{"formula": "amorphous InGaZnO4 quenched at 3 K/ps", "case": "In atom (with a share of the trapped electrons; neighbours O at 2.06, 2.11, 2.14 and 2.25 Å; nearest metal Ga at 2.77 Å; 1.98 Å from the defect) at an O vacancy (charge 0; the missing O was bonded to 2 In, 1 Ga and 1 Zn; nearest metals Ga at 1.5 Å, Zn at 1.8 Å, In at 2.0 Å, In at 2.5 Å and Zn at 3.3 Å)", "xc": "r2SCAN", "remark": "a learned potential made the glass", "gain of s electrons in the atom's sphere (relative to the same atom without the defect)": 0.05}